Compound & Case & Theory & Remark & Result \\
\hline
the reaction Zn(C2H5)* → Zn* + C2H5* on Ir(111) & - & RPBE//rev-vdW-DF2 & no saddle, as the path falls straight to the products & forward barrier on the proposed reaction coordinate, measured from the adsorbed reactant 0.65 eV \\
Si$_{2}$H$_{6}$(ads) → SiH$_{3}$SiH$_{2}$(ads) + H(ads) on C54 TiSi$_{2}$(111) (Si termination, N(CH$_{3}$)$_{2}$ precoverage 3.7 nm⁻²) & cell cross-section 1.36 nm^2 & optB88-vdW//rev-vdW-DF2 & the same calculation in rev-vdW-DF2 missed its lab check on clean surfaces' barriers; an adsorbed state may be short-lived; it may split as it lands; the layer rearranges into a higher form than its reference, and a lower one may exist; the barrier may be far too high, as the top wasn't joined to the reactant; no saddle, as the path falls straight to the products & forward barrier on the proposed reaction coordinate, measured from the adsorbed reactant 1.08 eV \\
the reaction Ti(NH)F* → Ti(HF)N* on N/Ti-terminated TiN(100) & - & rev-vdW-DF2 & this method missed its lab check; probably too high; no saddle, and the path may rise further; a reactant or product has no intact minimum & forward barrier on the proposed reaction coordinate, measured from the adsorbed reactant 2.77 eV \\
RhCl(PF₃)₂* → Rh(PF₃)₂* + Cl* on Rh(111) precovered with 10.2 Si/nm² & 1.57 nm² surface supercell & r2SCAN+rVV10//rev-vdW-DF2 & the same calculation in rev-vdW-DF2 missed its lab check on clean surfaces' barriers; an adsorbed state may be short-lived; it may split as it lands; no saddle, as the path falls straight to the products; the slab's lower magnetic state isn't used & forward barrier on the proposed reaction coordinate, measured from the adsorbed reactant 0.16 eV \\
dissociation of adsorbed SiBr into adsorbed Br and adsorbed Si on the Si-terminated NbSi$_{2}$(10$\bar{1}$2) surface & - & r2SCAN+rVV10//rev-vdW-DF2 & the same calculation in rev-vdW-DF2 missed its lab check; no saddle, as the path falls straight to the products & forward barrier on the proposed reaction coordinate, measured from the adsorbed reactant 0.72 eV \\
the reaction MoO(NH)Cl3* → MoO(HCl)NCl2* on Mo/N-terminated β-Mo2N(001) & - & optB88-vdW//rev-vdW-DF2 & the same calculation in rev-vdW-DF2 missed its lab check; no saddle was found on the path; the top lies below the separated reactants or products & forward barrier on the proposed reaction coordinate, measured from the adsorbed reactant 1.26 eV \\
ZnI$_{2}$(ads) → ZnI(ads) + I(ads) on the Mo(110) surface & - & RPBE//rev-vdW-DF2 & a bond is so stretched that an adsorbate may be little more than its pieces; the barrier may be far too high, as the path may not begin at the reactant's lowest pose; the path may not begin at the reactant's pose; no saddle, as the path falls straight to the products & forward barrier on the proposed reaction coordinate, measured from the adsorbed reactant 0.32 eV \\
SiHBr$_{2}$* → SiBr$_{2}$* + H* on the Si-terminated (10$\bar{1}$1) surface of hexagonal MoSi$_{2}$ & - & optB88-vdW//rev-vdW-DF2 & the same calculation in rev-vdW-DF2 missed its lab check; the surface itself rearranges; no saddle, as the path falls straight to the products; the top lies below the separated reactants or products & forward barrier on the proposed reaction coordinate, measured from the adsorbed reactant -0.06 eV \\
decomposition of surface-bound RuO$_{2}$ to surface-bound RuO and O on Ru(0001) with 15.7 coadsorbed Si atoms per nm² & cell cross-section 1.02 nm^2 & rev-vdW-DF2 & this method missed its lab check on clean surfaces' barriers; the layer is metastable; no saddle was found on the path & forward barrier on the proposed reaction coordinate, measured from the adsorbed reactant 0.09 eV; maximum energy along the proposed path relative to the separately adsorbed products 0.47 eV; maximum energy along the proposed reaction path, relative to the gas-phase reactant -6.26 eV \\
surface step Mo(PF$_{3}$)(ads) → Mo(ads) + PF$_{3}$(ads) on Mo$_{3}$Si(110) with Si termination & - & rev-vdW-DF2 & this method missed its lab check; no saddle was found on the path & forward barrier on the proposed reaction coordinate, measured from the adsorbed reactant 1.15 eV \\
the reaction SiH2CH2CHCH2* → SiHCH2CHCH2* + H* on Si-terminated MnP-type RhSi(011) (axes b < a < c) & - & RPBE//rev-vdW-DF2 & no saddle was found on the path & forward barrier on the proposed reaction coordinate, measured from the adsorbed reactant 0.42 eV \\
elementary step Al(CH₃)Cl₂* + * → AlCl₂* + CH₃* on W(110) & - & r2SCAN+rVV10//rev-vdW-DF2 & the same calculation in rev-vdW-DF2 missed its lab check; no saddle, as the path falls straight to the products & forward barrier on the proposed reaction coordinate, measured from the adsorbed reactant 0.26 eV; maximum energy along the proposed reaction path, relative to the gas-phase reactant -2.41 eV \\
the reaction Ru(Cp)* → Ru* + (Cp)* on Al-terminated RuAl(100) & - & optB88-vdW//rev-vdW-DF2 & the same calculation in rev-vdW-DF2 missed its lab check; no saddle, and the path may rise further; the top lies below the separated reactants or products & forward barrier on the proposed reaction coordinate, measured from the adsorbed reactant 1.29 eV \\
reaction AlCpI2* → AlCpI* + I* on Al-terminated Al3Ti(110) & - & optB88-vdW//rev-vdW-DF2 & the same calculation in rev-vdW-DF2 missed its lab check; no saddle was found on the path; the top lies below the separated reactants or products & forward barrier on the proposed reaction coordinate, measured from the adsorbed reactant 0.00 eV; maximum energy along the proposed reaction path, relative to the gas-phase reactant -2.41 eV \\
reaction AlCpI* → Al(Cp)* + I* on Al/Ni-terminated NiAl(110) & - & r2SCAN+rVV10//rev-vdW-DF2 & the same calculation in rev-vdW-DF2 missed its lab check; no saddle was found on the path & forward barrier on the proposed reaction coordinate, measured from the adsorbed reactant 0.00 eV \\
Br atom transfer from adsorbed AlH(CH$_{3}$)Br to the Al-terminated Al$_{3}$Ta(110) surface, leaving AlH(CH$_{3}$)* & - & rev-vdW-DF2 & this method missed its lab check; no saddle was found on the path; the top lies below the separated reactants or products & forward barrier on the proposed reaction coordinate, measured from the adsorbed reactant 0.30 eV; maximum energy along the proposed reaction path, relative to the gas-phase reactant -1.76 eV \\
the reaction Ta(N(CH3)2)4(NH)* → Ta(N(CH3)2)3(NH)* + N(CH3)2* on N-terminated ε-TaN(10-11) & - & optB88-vdW//rev-vdW-DF2 & the same calculation in rev-vdW-DF2 missed its lab check; no saddle, as the path falls straight to the products & forward barrier on the proposed reaction coordinate, measured from the adsorbed reactant 0.25 eV \\
CuCl(a) → Cu(a) + Cl(a) dissociation step on the Al-terminated (001) facet of θ-CuAl$_{2}$ & - & r2SCAN+rVV10//rev-vdW-DF2 & the same calculation in rev-vdW-DF2 missed its lab check; the surface itself rearranges; no saddle, as the path falls straight to the products & forward barrier on the proposed reaction coordinate, measured from the adsorbed reactant 0.01 eV; maximum energy along the proposed reaction path, relative to the gas-phase reactant -3.64 eV \\
the reaction SiFCH3* → SiCH3* + F* on Ru/Si-terminated CsCl-type RuSi(110) & - & optB88-vdW//rev-vdW-DF2 & the same calculation in rev-vdW-DF2 missed its lab check; no saddle, and the path may rise further; the top lies below the separated reactants or products & forward barrier on the proposed reaction coordinate, measured from the adsorbed reactant 0.61 eV \\
ligand loss from Al(CH$_{3}$CH(CH$_{2}$)CH$_{3}$)2F* to give Al(CH$_{3}$CH(CH$_{2}$)CH$_{3}$)F* and CH$_{3}$CH(CH$_{2}$)CH$_{3}$* on aluminum/cobalt-terminated CoAl(110) & - & optB88-vdW//rev-vdW-DF2 & the same calculation in rev-vdW-DF2 missed its lab check; an earlier saddle may be higher; no saddle was found on the path & forward barrier on the proposed reaction coordinate, measured from the adsorbed reactant 0.10 eV; maximum energy along the proposed reaction path, relative to the gas-phase reactant -2.00 eV \\
reaction Co(cyclo[CCHCHCHCH])* → Co* + cyclo[CCHCHCHCH]* on Co/Si-terminated CoSi(100) & - & r2SCAN+rVV10//rev-vdW-DF2 & the same calculation in rev-vdW-DF2 missed its lab check; the energy of spin polarization is rev-vdW-DF2's; no saddle was found on the path; the slab's lower magnetic state isn't used & forward barrier on the proposed reaction coordinate, measured from the adsorbed reactant 2.31 eV \\
reaction Ti(C6H6)* → Ti* + C6H6* on Si-terminated TiSi(210) (axes b < c < a) & - & optB88-vdW//rev-vdW-DF2 & the same calculation in rev-vdW-DF2 missed its lab check; no saddle was found on the path & forward barrier on the proposed reaction coordinate, measured from the adsorbed reactant 1.64 eV \\
the reaction SiHOCH(CH2N(CH3)2)(CH3)* → SiOCH(CH2N(CH3)2)(CH3)* + H* on Ni-terminated δ-Ni2Si(100) (axes b < a < c) & - & RPBE//rev-vdW-DF2 & no saddle, as the path falls straight to the products & forward barrier on the proposed reaction coordinate, measured from the adsorbed reactant 0.19 eV \\
the reaction Al(acac)(CH3)2* → Al(acac)(CH3)* + CH3* on Co(0001) & acac: acetylacetonate & optB88-vdW//rev-vdW-DF2 & the same calculation in rev-vdW-DF2 missed its lab check; no saddle, as the path falls straight to the products & forward barrier on the proposed reaction coordinate, measured from the adsorbed reactant 0.04 eV; maximum energy along the proposed reaction path, relative to the gas-phase reactant -1.24 eV \\